DFT results

We ran r²SCAN on BaLu2O4 (No. 62) and found that its thermal expansion coefficient along the a axis at 300 K is 10.7 10⁻⁶/K, its coefficient of linear thermal expansion (CLTE) parallel to b at 300 K is 8.4 10⁻⁶/K and its αc(300 K) is 8.3 10⁻⁶/K.